First-principles data

Compound, Space group, Case, Functional, Remark, Energy of cleavage [J/m²]
Pt2ZrS6, C2/m, "free-standing 2D crystal, 1 monolayer", HSE06+D3, -, 0.29
Sn2CaS5, Pmmn, "free-standing 2D crystal, layer count 3", PET-OMat-S+D3(BJ) (machine-learned potential), -, 0.29
16H polytype of CdI2, P63mc, "free-standing 2D crystal, 1 monolayer", DFT (LDA), -, 0.12
MoSSe, Pmmn, "sheet, 2 layers", HSE06+D3, -, 0.36
Te2SeO7, Pmn21, "free-standing 2D crystal, 1 monolayer", r²SCAN+D3(BJ), -, 0.68
MnCa2I6, R-3, "free-standing 2D crystal, layer count 2", r²SCAN+rVV10, -, 0.19
ScSbS3, P21/m, "free-standing 2D crystal, 1 monolayer", rev-vdW-DF2, -, 0.28
ZrOTe, P4/nmm, "free-standing 2D crystal, layer count 2", HSE06+D3, -, 0.30
LaTe2S, Cmcm, "free-standing 2D crystal, 1 monolayer", rVV10, doubtful, 0.50
ordered AuBr0.5I0.5, P42cm, "free-standing 2D crystal, layer count 4", optB88-vdW, -, 0.37
HgCa2I4, R-3m, "free-standing 2D crystal, 1 monolayer", DFT (LDA), -, 0.12
CoTeI, P21/m, "free-standing 2D crystal, layer count 2", r²SCAN+rVV10, -, 0.29
Mo3S5Te, Cm, "free-standing 2D crystal, 1 monolayer", r²SCAN+D3(BJ), -, 0.44
Sb2AsS2, C2/m, "free-standing 2D crystal, layer count 3", r²SCAN+D3(BJ), -, 0.56
HfZr2S3Se3, Cm, "sheet, 2 layers", PET-OMat-S+D3(BJ) (machine-learned potential), -, 0.44
ZrSnBr6, C2/m, "free-standing 2D crystal, 1 monolayer", MACE-MPA-0+D3(BJ) (machine-learned potential), -, 0.19
MoW2S4Te2, Cm, "free-standing 2D crystal, 1 monolayer", PET-OMat-S+D3(BJ) (machine-learned potential), -, 0.55
SnGeS3, P21/c, "free-standing 2D crystal, 1 monolayer", rVV10, -, 0.42
In5Ga3Te2Se6, Cm, "sheet, 1 layer", rVV10, -, 0.32
ZrSHBr, R3m, "free-standing 2D crystal, 1 monolayer", r²SCAN+D3(BJ), -, 0.40
PbLu2Cl2, R-3m, "free-standing 2D crystal, layer count 2", r²SCAN+rVV10, -, 0.23
HfZrS2Se2, C2/m, "sheet, 5 layers", r²SCAN+D3(BJ), -, 0.35
CrSiTe3, R-3, "free-standing 2D crystal, 1 monolayer", r²SCAN+D3(BJ), -, 0.32
ordered MoSe1.5Te0.5, Pm, "free-standing 2D crystal, layer count 2", r²SCAN+D3(BJ), -, 0.43